Task: estimate the PBEsol result for Mg3PAs (Pmm2, orthorhombic) (+1.5% (010) biaxial strain) (remark: doubtful).
Answer: average ε_∞ 8.101

Task: estimate the PBEsol result for LiS (P6_3/mmc, hexagonal) (remark: doubtful).
Answer: static relative permittivity 11.5

Task: estimate the r2SCAN result for Ag2Mn2TeO6 (C2/m, monoclinic).
Answer: theoretical E_g sampled on the k-grid (possibly larger than the full-zone gap, set to 0 when less than 0.1 eV) 0.45 eV

Task: estimate the PBE result for KBBF (KBe2BO3F2) (R32, rhombohedral) (remark: without LO-TO splitting).
Answer: highest optical phonon frequency at Γ 1273 cm^-1

Task: estimate the PBE+D3(BJ) result for HfSiTe (P4/nmm, tetragonal).
Answer: average DOS within approximately ±0.2 eV of the Fermi level 0.173 states/eV per atom

Task: estimate the revPBE result for ScNbFe4 (P-6m2, hexagonal) (remark: doubtful: it includes the strain energy of another functional's geometry).
Answer: heat of formation -0.18 eV atom⁻¹

In experiments on W2N (cubic, Fm-3m), the density is 17.7 g/cm³.
Q: What does PBEsol give for W2N (P42/mnm)?
A: The ρ is 17.16 g/cm3, the average nearest-neighbor distance ⟨d_NN⟩ is 2.013 angstrom, the cell length a is 5.099 angstrom, the lattice constant c is 2.841 angstrom and the mean distance between the tungsten site and the 3 closest atoms is 2.094 angstrom.

Task: estimate the PBEsol result for BeHgZn2Te4 (Pmm2, orthorhombic) (Pmm2-ordered, unlike-pair fraction 29%).
Answer: cell length a 4.263 angstrom, lattice parameter b 4.267 angstrom, lattice constant c 12.28 angstrom, ρ 6.326 g/cm3 and average nearest-neighbor distance ⟨d_NN⟩ 2.591 angstrom